DFT results

We ran WC on Nb2BC (Amm2) and found that its density of states within about 0.2 eV of the Fermi level is 0.384 states/eV per atom and its mean Fermi velocity is 6.145 10⁵ m/s.

We ran DFT-r2SCAN on V2CSn (R-3m) and found that its density of states within about 0.2 eV of the Fermi level is 0.903 states/eV per atom, its mean Fermi velocity is 3.302 10⁵ m/s, its Drude plasma energy (mean over directions) is 4.895 eV, its Drude plasma energy (in the basal plane) is 5.306 eV, its Drude plasma energy (along c) is 3.948 eV and its resistivity times mean free path, ρλ (mean over directions) is 8.923 10⁻¹⁶ Ω m².